Relaxed structures from a DFT study of a Ga dangling bond (backed by three N) near the interface of SiO2 on the polar faces of GaN

They can include metastable forms and reference structures, such as a clean host or a free molecule. Learned potentials proposed many of the starting structures, and made any amorphous part.

A reaction's end (ClGa79H7N75O73Si33), relaxed in r2SCAN:
268
Lattice="11.4786 0 0 -0.4415 11.4701 0 0.483 -0.349 25.1699" pbc="T T T"
N 2.298 8.85 0.427
N 8.454 7.203 0.508
N 4.594 11.115 0.594
N 9.378 4.183 0.691
N 6.248 4.882 0.739
N 3.224 5.735 0.705
N 0.114 6.479 0.707
N 5.409 8.013 0.675
N 1.882 0.46 0.847
N 1.008 3.469 0.841
N 10.704 9.561 0.818
N 7.718 10.357 0.836
N 10.312 1.189 0.899
N 7.196 1.926 0.889
N 4.111 2.725 0.96
Ga 10.249 7.734 1.246
Ga 4.071 9.349 1.205
Ga 3.717 0.883 1.336
Ga 8.013 5.432 1.264
Ga 1.878 7.061 1.252
Ga 7.195 8.551 1.321
Ga 1.022 10.087 1.312
Ga 6.757 0.114 1.38
Ga 8.974 2.432 1.43
Ga 2.762 3.997 1.425
Ga 11.119 4.738 1.355
Ga 4.998 6.205 1.363
Ga 0.56 1.706 1.495
Ga 5.882 3.186 1.52
Ga 9.451 10.889 1.485
N 1.899 7.039 3.235
N 10.247 7.77 3.234
N 4.095 9.313 3.204
N 6.757 0.118 3.34
N 3.681 0.886 3.319
N 11.144 4.718 3.313
N 8.06 5.489 3.252
N 4.991 6.252 3.305
N 7.191 8.534 3.274
N 1.019 10.063 3.271
N 0.581 1.676 3.414
N 8.951 2.433 3.381
N 5.875 3.186 3.433
N 2.768 3.974 3.359
N 9.415 10.842 3.406
Ga 1.913 0.372 3.948
Ga 3.22 5.767 3.935
Ga 0.118 6.519 3.888
Ga 8.505 7.255 3.932
Ga 5.416 8.047 3.913
Ga 2.353 8.809 3.909
Ga 10.735 9.535 3.935
Ga 4.548 11.073 3.945
Ga 10.285 1.165 4.016
Ga 7.196 1.895 4.013
Ga 4.089 2.675 3.987
Ga 1.002 3.472 3.988
Ga 9.373 4.231 3.962
Ga 6.319 4.991 3.977
Ga 7.638 10.312 3.972
N 1.899 0.368 5.899
N 4.092 2.684 5.938
N 1.006 3.457 5.923
N 9.371 4.225 5.916
N 6.314 4.989 5.926
N 3.241 5.754 5.885
N 0.128 6.516 5.86
N 8.505 7.261 5.896
N 5.435 8.043 5.887
N 2.363 8.813 5.867
N 10.737 9.546 5.885
N 7.642 10.314 5.93
N 4.558 11.075 5.905
N 10.286 1.151 5.957
N 7.187 1.903 5.953
Ga 3.664 0.877 6.521
Ga 0.591 1.657 6.542
Ga 2.768 3.981 6.536
Ga 11.146 4.727 6.511
Ga 1.909 7.028 6.478
Ga 10.269 7.78 6.527
Ga 1.015 10.055 6.532
Ga 6.759 0.115 6.575
Ga 8.954 2.43 6.562
Ga 5.872 3.202 6.557
Ga 8.062 5.494 6.597
Ga 5 6.266 6.557
Ga 7.196 8.537 6.571
Ga 4.121 9.302 6.562
Ga 9.419 10.817 6.559
N 1.933 7.027 8.407
N 6.767 0.121 8.533
N 3.662 0.88 8.46
N 0.611 1.653 8.49
N 8.952 2.416 8.499
N 5.867 3.206 8.512
N 2.755 3.995 8.491
N 11.136 4.711 8.453
N 5.019 6.267 8.526
N 10.26 7.776 8.479
N 7.21 8.542 8.539
N 4.139 9.302 8.54
N 1.014 10.04 8.484
N 9.442 10.81 8.514
N 8.044 5.485 8.568
Ga 4.078 2.677 9.039
Ga 0.162 6.512 8.987
Ga 1.915 0.343 9.131
Ga 10.309 1.15 9.098
Ga 0.976 3.453 9.098
Ga 9.382 4.192 9.145
Ga 3.242 5.788 9.114
Ga 2.342 8.78 9.112
Ga 4.544 11.123 9.139
Ga 7.187 1.921 9.156
Ga 6.278 4.965 9.25
Ga 8.517 7.266 9.209
Ga 5.475 8.024 9.213
Ga 10.75 9.523 9.194
Ga 7.68 10.328 9.184
N 0.234 6.514 10.857
N 10.345 1.167 11.008
N 4.012 2.705 10.953
N 1.933 0.3 11.065
N 7.162 1.931 11.102
N 0.95 3.475 11.113
N 9.38 4.169 11.089
N 3.269 5.783 11.063
N 2.387 8.761 11.057
N 7.731 10.358 11.122
N 4.509 11.161 11.125
N 8.51 7.25 11.196
N 5.491 8.048 11.248
N 10.786 9.45 11.202
N 6.228 4.935 11.27
Ga 2.743 4.011 11.426
Ga 4.125 9.344 11.486
Ga 11.118 4.839 11.589
Ga 6.786 0.141 11.73
Ga 0.614 1.597 11.676
Ga 8.972 2.366 11.73
Ga 10.356 7.589 11.661
Ga 9.528 10.854 11.748
Ga 3.637 1.009 11.794
Ga 5.758 3.087 11.761
Ga 8.04 5.422 11.789
Ga 1.902 7 11.762
Ga 1.082 10.007 11.841
Ga 7.281 8.622 11.922
Ga 4.951 6.271 11.971
O 10.671 6.003 13.07
O 4.936 2.14 13.235
H 2.809 4.567 13.337
H 1.754 6.819 13.272
O 10.625 -0.121 13.39
H 2.698 3.805 13.365
O 6.096 11.227 13.449
O 8.895 1.903 13.476
Cl 1.805 1.594 13.609
O 8.216 5.283 13.579
O 1.473 9.674 13.581
O 7.406 8.95 13.721
O 4.702 6.297 13.796
Si 9.644 5.542 14.263
Si 9.687 0.796 14.357
Si 6.952 10.326 14.476
Si 5.003 2.466 14.842
O 6.118 3.652 14.921
O 3.176 8.103 14.938
Si 2.324 9.489 14.921
O 10.173 4.205 14.981
O 3.412 10.7 14.986
O 8.216 11.201 15.037
Si 3.894 6.672 15.157
O 9.655 6.795 15.294
O 3.573 3.032 15.362
O 2.735 5.517 15.383
O 10.568 1.619 15.465
O 5.4 1.193 15.743
O 5.91 10.133 15.719
O 0.99 3.477 15.805
Si 10.891 3.133 15.96
Si 2.489 4.039 16.023
Si 4.627 11.086 15.993
O 7.391 5.839 16.061
Si 6.809 4.315 16.221
O 1.426 9.534 16.253
Si 8.547 6.938 16.453
O 4.769 6.749 16.559
O 8.177 8.509 16.653
O 7.92 3.279 16.752
O 10.437 9.929 16.901
O 5.65 4.436 17.355
O 10.355 3.285 17.503
Si 0.443 9.616 17.506
Si 8.957 9.658 17.51
O 4.143 10.858 17.517
O 2.692 4.106 17.593
O 8.008 10.946 17.739
Si 5.281 5.929 17.892
O 9.14 6.474 17.886
Si 8.831 3.176 18.095
O 0.478 8.197 18.314
O 0.913 10.813 18.519
O 6.621 6.437 18.702
O 8.559 1.804 18.887
Si 4.821 -0.127 19.042
Si 7.955 0.313 19.047
Si 2.758 4.893 18.984
O 4.088 5.829 18.978
O 9.307 9.176 19.028
O 8.384 4.364 19.118
Si 8.155 5.973 19.078
O 6.363 0.316 19.185
O 1.462 5.837 19.185
O 3.945 1.217 19.297
Si 0.975 7.326 19.59
Si 1.159 -0.126 20.05
O 2.853 3.699 20.048
O 3.98 10.096 20.022
O 2.255 8.071 20.233
O 1.6 1.415 20.296
Si 3.075 2.127 20.327
Si 9.392 10.097 20.366
O 8.095 11.058 20.385
O 10.649 11.111 20.435
O 8.604 6.625 20.477
O 11.235 7.134 20.659
Si 2.835 9.403 20.946
O 1.625 10.473 21.064
Si 9.777 7.368 21.311
O 9.494 8.955 21.493
O 3.915 2.184 21.704
O 5.355 0.04 22.32
O 3.231 8.951 22.464
Si 4.824 1.466 22.81
O 9.675 6.752 22.833
O 5.73 8.953 23.39
O 4.927 4.474 23.488
O 11.066 4.574 23.528
O 1.123 7.635 23.496
O 6.037 2.233 23.576
O 9.776 2.217 23.608
O 8.365 4.406 23.621
O 2.329 5.033 23.551
O 6.976 6.555 23.644
O 1.124 1.187 23.724
O 7.79 -0.252 23.793
O 4.274 6.909 23.787
O 8.315 8.629 23.827
Si 2.281 8.697 23.774
O 9.914 10.645 23.818
Ga 5.603 10.693 23.765
Ga 0.761 5.887 23.914
Si 8.529 7.044 23.939
O 1.614 10.188 23.879
O 3.706 0.997 23.961
Si 9.792 3.758 24.035
Ga 6.606 4 23.958
Ga 10.858 0.886 24.095
Si 3.779 5.378 24.076
Si 5.736 7.554 24.073
Si 8.446 10.164 24.235
Si 2.305 0.265 24.258
H 7.649 1.544 25.032
H 1.5 3.066 24.987
H 11.133 9.334 24.971
H 4.684 2.403 25.115

A reaction's end (ClGa79H7N75O73Si33), relaxed in HSE06:
268
Lattice="11.4786 0 0 -0.4415 11.4701 0 0.483 -0.349 25.1699" pbc="T T T"
N 2.313 8.858 0.432
N 8.468 7.217 0.508
N 4.607 11.125 0.599
N 9.393 4.194 0.691
N 6.263 4.89 0.737
N 3.24 5.742 0.703
N 0.13 6.486 0.712
N 5.425 8.024 0.679
N 1.899 0.468 0.848
N 1.023 3.477 0.843
N 10.72 9.572 0.819
N 7.73 10.364 0.842
N 10.324 1.2 0.901
N 7.211 1.934 0.892
N 4.127 2.73 0.96
Ga 10.267 7.744 1.249
Ga 4.086 9.358 1.208
Ga 3.731 0.892 1.346
Ga 8.027 5.442 1.261
Ga 1.894 7.067 1.254
Ga 7.21 8.559 1.323
Ga 1.037 10.096 1.313
Ga 6.77 0.125 1.385
Ga 8.988 2.443 1.432
Ga 2.778 4.003 1.423
Ga 11.134 4.745 1.358
Ga 5.013 6.212 1.36
Ga 0.574 1.713 1.495
Ga 5.896 3.195 1.519
Ga 9.466 10.899 1.484
N 8.076 5.497 3.248
N 1.913 7.046 3.231
N 10.263 7.777 3.232
N 4.109 9.32 3.203
N 6.771 0.126 3.341
N 3.695 0.893 3.32
N 11.159 4.726 3.312
N 5.006 6.259 3.299
N 7.207 8.54 3.271
N 1.034 10.071 3.27
N 0.596 1.683 3.41
N 8.967 2.442 3.38
N 5.89 3.194 3.429
N 2.783 3.981 3.354
N 9.431 10.851 3.403
Ga 1.925 0.38 3.948
Ga 3.235 5.774 3.93
Ga 0.134 6.526 3.889
Ga 8.521 7.261 3.929
Ga 5.432 8.052 3.909
Ga 2.366 8.815 3.907
Ga 10.749 9.543 3.933
Ga 4.562 11.08 3.944
Ga 10.3 1.173 4.014
Ga 7.211 1.905 4.009
Ga 4.104 2.684 3.983
Ga 1.016 3.479 3.984
Ga 9.389 4.24 3.962
Ga 6.334 4.999 3.973
Ga 7.654 10.318 3.967
N 1.912 0.377 5.897
N 7.204 1.913 5.946
N 4.108 2.691 5.927
N 1.02 3.464 5.912
N 9.388 4.232 5.912
N 6.329 4.995 5.919
N 3.255 5.761 5.872
N 0.143 6.52 5.856
N 8.522 7.266 5.89
N 5.451 8.045 5.877
N 2.376 8.815 5.86
N 10.751 9.551 5.88
N 7.66 10.318 5.92
N 4.571 11.081 5.902
N 10.302 1.158 5.953
Ga 3.678 0.889 6.515
Ga 0.604 1.671 6.541
Ga 2.782 3.99 6.525
Ga 11.165 4.731 6.513
Ga 1.924 7.028 6.477
Ga 10.285 7.784 6.523
Ga 4.134 9.302 6.545
Ga 1.029 10.06 6.521
Ga 6.779 0.123 6.555
Ga 8.97 2.438 6.556
Ga 5.884 3.21 6.551
Ga 8.076 5.5 6.592
Ga 5.011 6.268 6.552
Ga 7.212 8.541 6.56
Ga 9.436 10.824 6.552
N 1.947 7.023 8.401
N 6.79 0.126 8.507
N 3.675 0.891 8.455
N 0.624 1.67 8.487
N 8.968 2.424 8.492
N 5.877 3.213 8.502
N 2.769 4.003 8.459
N 11.158 4.713 8.452
N 5.028 6.265 8.512
N 10.276 7.781 8.474
N 7.226 8.546 8.524
N 4.154 9.297 8.518
N 1.026 10.043 8.471
N 9.459 10.818 8.505
N 8.061 5.49 8.559
Ga 4.077 2.709 9.04
Ga 0.178 6.513 8.985
Ga 1.918 0.349 9.096
Ga 10.323 1.159 9.092
Ga 7.199 1.928 9.133
Ga 1.02 3.473 9.123
Ga 9.403 4.2 9.138
Ga 3.252 5.77 9.136
Ga 2.353 8.777 9.091
Ga 4.57 11.117 9.08
Ga 6.291 4.973 9.236
Ga 8.531 7.271 9.198
Ga 5.491 8.015 9.191
Ga 10.764 9.529 9.183
Ga 7.695 10.331 9.165
N 4.01 2.721 10.942
N 0.241 6.516 10.855
N 1.93 0.31 11.047
N 10.36 1.17 11.007
N 2.396 8.774 11.033
N 7.172 1.933 11.078
N 0.981 3.49 11.104
N 9.392 4.177 11.084
N 3.28 5.78 11.052
N 7.741 10.363 11.101
N 4.542 11.138 11.062
N 8.523 7.26 11.186
N 5.51 8.047 11.22
N 10.798 9.46 11.191
N 6.24 4.944 11.253
Ga 4.141 9.328 11.427
Ga 3.664 0.974 11.576
Ga 0.634 1.653 11.623
Ga 11.142 4.835 11.583
Ga 10.368 7.595 11.641
Ga 6.8 0.145 11.696
Ga 8.98 2.374 11.707
Ga 5.756 3.097 11.705
Ga 2.768 4.024 11.737
Ga 1.928 6.99 11.742
Ga 9.535 10.858 11.735
Ga 8.049 5.43 11.773
Ga 1.096 10.002 11.825
Ga 7.286 8.63 11.9
Ga 4.939 6.27 11.952
O 10.662 6.002 13.067
O 5.004 2.171 13.235
H 2.803 4.112 13.266
H 1.753 6.897 13.261
O 10.536 -0.162 13.414
O 6.07 11.244 13.417
O 8.886 1.929 13.46
O 8.202 5.3 13.571
O 1.491 9.665 13.566
Cl 1.622 1.402 13.693
O 7.4 8.991 13.699
O 4.767 6.407 13.795
Si 9.626 5.56 14.25
Si 9.639 0.809 14.35
Si 6.925 10.353 14.448
H 2.796 2.395 14.68
Si 5.067 2.443 14.805
Si 2.302 9.489 14.923
O 6.005 3.72 15.027
O 10.142 4.231 14.997
O 3.173 8.121 14.99
O 3.367 10.72 15.03
Si 3.935 6.711 15.139
O 8.141 11.259 15.054
O 3.428 2.923 15.271
O 2.788 5.526 15.339
O 9.63 6.802 15.296
O 10.524 1.638 15.462
O 5.878 10.14 15.686
O 5.353 1.204 15.764
O 0.951 3.514 15.825
Si 10.835 3.145 15.958
Si 2.412 4.132 16.008
Si 4.605 11.075 16.004
O 7.379 5.841 16.097
O 1.378 9.527 16.236
Si 6.786 4.339 16.299
Si 8.539 6.944 16.465
O 4.773 6.744 16.572
O 8.161 8.509 16.673
O 7.884 3.269 16.773
O 10.412 9.929 16.915
O 10.322 3.288 17.507
O 2.758 4.134 17.544
O 5.657 4.458 17.451
Si 0.42 9.612 17.502
Si 8.937 9.659 17.527
O 4.169 10.852 17.535
O 7.995 10.948 17.763
Si 5.278 5.967 17.928
O 9.131 6.478 17.896
Si 8.805 3.177 18.114
O 0.47 8.197 18.314
O 0.901 10.812 18.503
O 6.617 6.479 18.732
O 8.54 1.809 18.909
Si 2.766 4.897 18.967
O 4.075 5.855 18.999
O 9.291 9.178 19.039
Si 4.831 -0.144 19.064
Si 7.954 0.312 19.075
O 8.358 4.376 19.119
O 1.455 5.823 19.139
Si 8.148 5.988 19.091
O 6.366 0.303 19.225
O 3.952 1.199 19.296
Si 0.972 7.311 19.575
Si 1.161 -0.141 20.038
O 2.844 3.674 19.993
O 3.979 10.075 20.027
O 2.259 8.04 20.215
O 1.616 1.394 20.297
Si 3.084 2.113 20.319
Si 9.399 10.098 20.373
O 8.108 11.063 20.406
O 10.652 11.114 20.422
O 8.613 6.627 20.486
O 11.24 7.111 20.649
Si 2.829 9.371 20.937
O 1.614 10.433 21.034
Si 9.791 7.365 21.314
O 9.526 8.954 21.49
O 3.93 2.201 21.686
O 5.357 0.06 22.337
O 3.226 8.926 22.449
Si 4.827 1.489 22.809
O 9.679 6.765 22.836
O 5.73 8.968 23.401
O 4.952 4.512 23.477
O 11.076 4.596 23.532
O 2.352 5.052 23.548
O 1.135 7.645 23.516
O 9.802 2.238 23.607
O 6.035 2.261 23.568
O 8.381 4.418 23.626
O 6.988 6.574 23.649
O 1.133 1.181 23.734
O 7.798 -0.243 23.807
O 4.285 6.93 23.801
O 8.321 8.644 23.827
Si 2.301 8.697 23.783
Ga 5.613 10.708 23.774
O 9.916 10.658 23.83
Ga 0.783 5.894 23.925
Si 8.539 7.06 23.944
O 1.664 10.2 23.874
O 3.706 1.034 23.955
Si 9.808 3.774 24.039
Ga 6.62 4.018 23.958
Ga 10.866 0.897 24.1
Si 3.799 5.397 24.078
Si 5.75 7.569 24.081
Si 8.453 10.174 24.248
Si 2.323 0.276 24.264
H 7.667 1.549 25.039
H 1.513 3.07 24.992
H 11.148 9.343 24.975
H 4.698 2.398 25.117

A reaction's end (ClGa79H7N75O73Si33), relaxed in HSE06:
268
Lattice="11.4786 0 0 -0.4415 11.4701 0 0.483 -0.349 25.1699" pbc="T T T"
N 2.305 8.853 0.44
N 8.458 7.21 0.512
N 4.598 11.119 0.608
N 9.383 4.188 0.7
N 6.251 4.884 0.746
N 3.23 5.737 0.712
N 0.121 6.482 0.719
N 5.414 8.016 0.688
N 10.709 9.566 0.826
N 1.889 0.462 0.858
N 10.314 1.194 0.908
N 7.199 1.929 0.9
N 1.013 3.472 0.851
N 7.721 10.358 0.851
N 4.115 2.725 0.968
Ga 4.076 9.353 1.214
Ga 3.722 0.886 1.348
Ga 8.016 5.436 1.264
Ga 1.884 7.064 1.259
Ga 10.255 7.738 1.251
Ga 7.2 8.553 1.326
Ga 1.028 10.089 1.316
Ga 6.761 0.118 1.389
Ga 8.978 2.437 1.436
Ga 2.768 3.999 1.43
Ga 11.124 4.741 1.362
Ga 5.003 6.207 1.368
Ga 0.564 1.708 1.499
Ga 5.885 3.189 1.526
Ga 9.456 10.893 1.49
N 1.903 7.042 3.24
N 10.251 7.773 3.238
N 4.098 9.315 3.21
N 6.76 0.121 3.347
N 3.684 0.888 3.327
N 11.147 4.721 3.319
N 8.063 5.493 3.254
N 4.994 6.255 3.309
N 7.195 8.536 3.278
N 1.023 10.065 3.276
N 0.585 1.678 3.417
N 8.954 2.437 3.385
N 5.878 3.189 3.438
N 2.772 3.977 3.364
N 9.419 10.845 3.41
Ga 1.915 0.374 3.949
Ga 3.223 5.769 3.938
Ga 0.122 6.523 3.89
Ga 8.509 7.257 3.933
Ga 5.42 8.049 3.916
Ga 2.356 8.812 3.912
Ga 10.738 9.538 3.936
Ga 4.552 11.075 3.948
Ga 10.288 1.167 4.016
Ga 7.199 1.898 4.015
Ga 4.092 2.678 3.99
Ga 1.005 3.474 3.989
Ga 9.375 4.235 3.963
Ga 6.322 4.995 3.977
Ga 7.641 10.314 3.973
N 1.901 0.37 5.899
N 4.095 2.687 5.939
N 1.008 3.46 5.923
N 9.373 4.228 5.915
N 6.316 4.992 5.925
N 3.242 5.756 5.886
N 0.13 6.518 5.86
N 8.507 7.263 5.896
N 5.437 8.044 5.887
N 2.366 8.814 5.868
N 10.739 9.548 5.885
N 7.645 10.315 5.929
N 4.56 11.076 5.907
N 10.288 1.153 5.957
N 7.19 1.906 5.953
Ga 3.666 0.88 6.517
Ga 0.592 1.66 6.538
Ga 2.77 3.984 6.533
Ga 11.148 4.73 6.507
Ga 1.91 7.03 6.476
Ga 10.271 7.782 6.525
Ga 1.017 10.057 6.528
Ga 6.762 0.118 6.57
Ga 8.956 2.433 6.558
Ga 5.875 3.206 6.554
Ga 8.063 5.497 6.594
Ga 5.003 6.268 6.555
Ga 7.198 8.539 6.568
Ga 4.122 9.303 6.56
Ga 9.422 10.819 6.554
N 11.136 4.714 8.447
N 1.932 7.028 8.404
N 6.768 0.123 8.526
N 3.662 0.882 8.454
N 0.612 1.656 8.484
N 8.953 2.419 8.494
N 5.867 3.209 8.507
N 2.755 3.997 8.487
N 5.02 6.268 8.521
N 10.26 7.778 8.476
N 7.211 8.544 8.534
N 4.14 9.303 8.538
N 1.013 10.041 8.478
N 9.443 10.812 8.508
N 8.044 5.487 8.563
Ga 4.08 2.68 9.03
Ga 0.161 6.513 8.982
Ga 1.915 0.344 9.119
Ga 10.309 1.152 9.089
Ga 7.188 1.923 9.146
Ga 0.976 3.456 9.088
Ga 9.382 4.196 9.137
Ga 3.243 5.789 9.107
Ga 2.34 8.782 9.104
Ga 4.546 11.125 9.126
Ga 6.279 4.967 9.245
Ga 8.517 7.268 9.202
Ga 5.477 8.023 9.205
Ga 10.751 9.526 9.187
Ga 7.68 10.33 9.174
N 4.012 2.706 10.943
N 0.23 6.516 10.851
N 10.348 1.169 10.997
N 2.386 8.763 11.048
N 1.931 0.297 11.052
N 7.161 1.933 11.09
N 0.948 3.481 11.099
N 9.379 4.171 11.079
N 3.269 5.781 11.055
N 7.731 10.362 11.11
N 4.507 11.161 11.11
N 8.509 7.253 11.188
N 5.49 8.049 11.236
N 10.785 9.452 11.194
N 6.229 4.937 11.263
Ga 2.741 4.01 11.415
Ga 4.125 9.345 11.46
Ga 11.114 4.842 11.58
Ga 10.352 7.592 11.648
Ga 6.784 0.144 11.714
Ga 0.617 1.604 11.654
Ga 8.972 2.367 11.714
Ga 1.902 7.001 11.748
Ga 9.528 10.858 11.736
Ga 3.633 1.007 11.762
Ga 5.758 3.089 11.751
Ga 8.042 5.425 11.782
Ga 1.081 10.005 11.836
Ga 7.278 8.628 11.909
Ga 4.949 6.272 11.963
O 10.664 6.003 13.061
O 4.936 2.164 13.229
H 2.782 4.564 13.325
H 1.752 6.817 13.263
O 10.611 -0.122 13.38
H 2.689 3.798 13.355
O 6.088 11.233 13.43
O 8.902 1.908 13.458
Cl 1.808 1.601 13.58
O 8.222 5.28 13.57
O 1.481 9.667 13.574
O 7.395 8.967 13.704
O 4.691 6.31 13.787
Si 9.68 0.8 14.343
Si 9.644 5.54 14.258
Si 6.942 10.339 14.459
Si 4.993 2.468 14.837
O 6.11 3.646 14.939
O 3.157 8.087 14.949
Si 2.312 9.473 14.923
O 10.18 4.21 14.98
O 3.399 10.68 15.004
O 8.202 11.215 15.02
Si 3.883 6.661 15.151
O 9.643 6.786 15.295
O 10.56 1.622 15.45
O 3.562 3.028 15.356
O 2.727 5.504 15.362
O 5.375 1.186 15.728
O 5.905 10.141 15.702
O 0.985 3.465 15.807
Si 10.885 3.129 15.955
Si 2.48 4.034 16.014
Si 4.619 11.081 15.991
O 7.382 5.829 16.065
Si 6.803 4.308 16.234
O 1.404 9.516 16.246
Si 8.539 6.924 16.455
O 4.756 6.725 16.555
O 8.173 8.493 16.664
O 7.916 3.277 16.761
O 10.429 9.907 16.905
O 5.649 4.427 17.368
O 10.348 3.272 17.497
Si 0.434 9.599 17.505
Si 8.952 9.642 17.517
O 4.16 10.855 17.521
O 2.683 4.12 17.582
O 8.008 10.932 17.744
Si 5.274 5.919 17.893
O 9.129 6.455 17.885
Si 8.829 3.168 18.097
O 0.481 8.185 18.319
O 0.901 10.8 18.511
O 6.615 6.423 18.705
O 8.555 1.794 18.882
Si 4.83 -0.142 19.047
Si 7.959 0.303 19.047
Si 2.755 4.885 18.981
O 4.084 5.82 18.979
O 9.305 9.17 19.032
O 8.385 4.352 19.124
Si 8.148 5.958 19.078
O 6.371 0.296 19.198
O 1.46 5.824 19.199
O 3.957 1.201 19.303
Si 0.973 7.314 19.595
Si 1.16 -0.141 20.041
O 2.854 3.679 20.03
O 3.981 10.082 20.023
O 2.254 8.055 20.235
O 1.61 1.397 20.288
Si 3.081 2.112 20.322
Si 9.395 10.092 20.366
O 8.106 11.058 20.385
O 10.655 11.099 20.434
O 8.602 6.616 20.472
O 11.229 7.13 20.66
Si 2.834 9.387 20.942
O 1.624 10.453 21.048
Si 9.77 7.363 21.306
O 9.489 8.949 21.489
O 3.914 2.181 21.701
O 5.359 0.052 22.343
O 3.226 8.941 22.461
Si 4.819 1.476 22.817
O 9.659 6.758 22.83
O 5.724 8.961 23.412
O 4.942 4.508 23.486
O 11.064 4.594 23.543
O 1.136 7.637 23.519
O 9.793 2.232 23.618
O 6.021 2.253 23.583
O 8.369 4.411 23.639
O 2.341 5.039 23.563
O 1.127 1.179 23.747
O 6.976 6.566 23.657
O 7.792 -0.247 23.82
O 4.271 6.926 23.809
O 8.312 8.636 23.838
Si 2.295 8.695 23.784
Ga 5.607 10.701 23.78
O 9.91 10.65 23.841
Ga 0.775 5.889 23.927
Si 8.527 7.053 23.945
O 1.641 10.19 23.889
O 3.704 1.011 23.968
Si 9.797 3.769 24.046
Ga 6.608 4.01 23.964
Ga 10.858 0.891 24.104
Si 3.788 5.391 24.085
Si 5.739 7.561 24.088
Si 2.313 0.267 24.272
Si 8.445 10.167 24.254
H 7.653 1.544 25.046
H 1.504 3.066 25
H 11.138 9.339 24.982
H 4.689 2.394 25.125
